Y-doped layered hexagonal Al<sub>0.67</sub>Sc<sub>0.33</sub>N (16.7% of cation sites, layers held flat), clamped to the wurtzite phase's (0001) plane at +2% biaxial strain, one quasi-random Al24Sc16Y8N48 cell | PBEsol (remark: not checked against measurements) | energy relative to the wz film 62.1 meV per formula unit
layered hexagonal (held flat) AlN with Si on 6.25% of the cation sites and compensating vacancies on 2.08% of the cation sites, clamped to the wurtzite phase's (0001) plane at 0% biaxial strain, one quasi-random Al44Si3N48 cell | r2SCAN (remark: not checked against measurements) | energy relative to the wz film 412.5 meV per formula unit
layered hexagonal (held flat) AlN with Mg on 8.33% of the cation sites and Ti on 8.33% of the cation sites, clamped to the wurtzite phase's (0001) plane at -1% biaxial strain, one quasi-random Al40Mg4Ti4N48 cell | PBEsol (remark: not checked against measurements) | energy relative to the wz film 357.1 meV per formula unit
Al<sub>0.75</sub>Sc<sub>0.25</sub>N with 6.25% cation-site Hf doping compensated by 2.08% cation-site vacancies in the layered-hexagonal (h-BN-type) phase, layers held planar, clamped to the wurtzite phase's (0001) plane at -3% biaxial strain, one quasi-random Al32Sc12Hf3N48 cell | LDA (remark: not checked against measurements) | energy relative to the wz film 344.7 meV per formula unit